{"formula": "SmIrIn2 intermetallic", "sg": "No. 63", "xc": "r²SCAN", "orbital-resolved DOS at EF for Sm 5d (eV⁻¹ per Sm atom)": 0.77, "orbital-resolved DOS at EF for Ir 5d (eV⁻¹ per Ir atom)": 0.41, "orbital-resolved DOS at EF for In 5s (eV⁻¹ per In atom)": 0.049, "orbital-resolved DOS at EF for In 5p (eV⁻¹ per In atom)": 0.43}